{"compound": "GaS2", "space_group": "P-1, no. 2", "method": "r2SCAN", "remark": "doubtful: it includes the strain energy of another functional's geometry", "enthalpy of formation [eV per atom]": -0.6}
{"compound": "Al3NiCu2", "space_group": "P4/mmm, no. 123", "method": "LDA", "enthalpy of formation [eV per atom]": -0.4}
{"compound": "GaTlSeTe", "space_group": "P-6m2, no. 187", "method": "LDA", "enthalpy of formation [eV per atom]": -0.2}
{"compound": "Al2La4O", "space_group": "I4/mmm, no. 139", "method": "r2SCAN+D3(BJ)-ATM", "enthalpy of formation [eV per atom]": -1.0}
{"compound": "Ba3Sr2PbO6", "space_group": "C2", "method": "HSE06", "enthalpy of formation [eV per atom]": -2.4}
{"compound": "In4AuIrBa2", "space_group": "Amm2, no. 38", "method": "PBEsol", "enthalpy of formation [eV per atom]": -0.5}
{"compound": "TiRhCu4", "space_group": "F-43m", "method": "PBEsol", "enthalpy of formation [eV per atom]": -0.2}
{"compound": "CuLuP2", "space_group": "P4/nmm, no. 129", "method": "SevenNet-0 (machine-learned potential)", "enthalpy of formation [eV per atom]": -0.8}
{"compound": "CuCoW", "space_group": "I4mm, no. 107", "method": "RPA@r2SCAN", "enthalpy of formation [eV per atom]": 0.3}
{"compound": "Hf2CuSb3", "space_group": "P-4m2, no. 115", "method": "HSE06", "remark": "doubtful: it includes the strain energy of another functional's geometry", "enthalpy of formation [eV per atom]": -0.5}
{"compound": "Lu2SiSe", "space_group": "R-3m, no. 166", "method": "HSE06", "enthalpy of formation [eV per atom]": -1.4}
{"compound": "Hf3C2", "space_group": "P-3m1", "method": "RPA@r2SCAN", "enthalpy of formation [eV per atom]": -0.8}